We ran r2SCAN on TaNb4N5 (space group Cm) (-1.5% biaxial strain in the (001) plane) and found that its cell length a is 12.41 Å, its lattice constant b is 2.907 Å, its unit-cell parameter c is 5.920 Å, its ρ is 9.726 g cm⁻³, its nearest-neighbor distance averaged over all atoms is 2.197 Å and its minimum first-shell coordination distance d_min of Nb is 2.197 Å.